DFT results

Crystal	Space group	Theory	Result
As2Br2Hg3Zn	Pc	r2SCAN meta-GGA	total magnetic moment per atom 0.00 μB/atom
CoFe2Ni	F-43m	r2SCAN meta-GGA	largest site-resolved magnetic moment 2.95 Bohr magnetons; saturation magnetic polarisation Js 2.14 T; magnitude of the spin polarisation of the Fermi-level density of states 81 %; lowest energy among non-FM spin configurations, referenced to FM 159 meV per magnetic atom